compound, system, method, remark, "spacing between cation layers 1 and 2 (counted from the surface, mean of both faces) [Å]", "spacing between cation layers 2 and 3 (counted from the surface, mean of both faces) [Å]", "spacing between cation layers 3 and 4 (counted from the surface, mean of both faces) [Å]"
free-standing (100) slab of antipolar orthorhombic (Pbca) Hf₀.₅Zr₀.₅O₂ with 6 cation layers, "1 peroxo-type O adatom(s) per 27 Å² surface cell on each side, layer-by-layer Hf/Zr ordering, indices of the 10.0 × 5.2 × 5.1 Å bulk cell", r2SCAN+rVV10, not checked against measurements, 2.554, 2.691, 2.326